* 33R-silicon carbide, uniaxial strain ε = -1% along [1-100]: PBE harmonic average of the effective mass of holes over crystal directions 0.674 m0, strain energy Es 1.520 meV/atom, uniaxial stress (tension positive) -4.631 GPa; vs expt.: unstrained SiC (α, P63mc): hole mass 1 m_e (weighted average)
* Cu5Li3O4 [No. 5], at the lattice parameters of In3Cu5O4: r2SCAN (remark: doubtful: a control may not isolate what it is meant to, or may not be quite as described) harmonic average of the effective mass of holes over crystal directions 2.581 m0
* Al3As2P [No. 21]: LDA harmonic average of the effective mass of holes over crystal directions 0.251 m0
* Ta2NbVO10 [Pm]: PBEsol harmonic average of the effective mass of holes over crystal directions 1.913 m0
* ordered Zr0.5Ti0.5O2 [No. 31], +1% (001) biaxial strain: PBEsol (remark: doubtful) harmonic average of the effective mass of holes over crystal directions 2.601 m0
* Ba3HfTi2O9 [Pmm2], +0.8% biaxial strain in the (001) plane: LAK (remark: doubtful) harmonic average of the effective mass of holes over crystal directions 1.328 m0
* cesium zinc trifluoride (CsZnF3) [No. 221]: r2SCAN (remark: doubtful) harmonic average of the effective mass of holes over crystal directions 1.234 m0
* Ge2MgO5Zr [No. 156], +1.5% equibiaxial strain in (0001), other strain components zero: r2SCAN harmonic average of the effective mass of holes over crystal directions 4.067 m0
* ordered Sn0.75Ge0.25O2 [No. 47], under +1.5% shear between [001] and [010]: mBJ harmonic average of the effective mass of holes over crystal directions 2.146 m0
* AlGaO3 [No. 8]: PBEsol+D3(BJ) (remark: doubtful) harmonic average of the effective mass of holes over crystal directions 3.836 m0
* lead(II) iodide (PbI2), 2D slab: r2SCAN harmonic average of the effective mass of holes over crystal directions 1.269 m0, average two-dimensional elastic modulus E2D 14.62 N/m
* ordered PbTi0.5Hf0.5O3 [No. 38]: PBE harmonic average of the effective mass of holes over crystal directions 0.543 m0
* thorium titanate (ThTi2O6) [No. 15]: r2SCAN harmonic average of the effective mass of holes over crystal directions 2.394 m0
* Ba2LaNbO6 [C2/m]: AM05 (remark: doubtful) harmonic average of the effective mass of holes over crystal directions 1.786 m0
* CsI4Sb [No. 65]: PBEsol (remark: doubtful) harmonic average of the effective mass of holes over crystal directions 1.166 m0
* SiGeP2O [P21]: r2SCAN harmonic average of the effective mass of holes over crystal directions 0.761 m0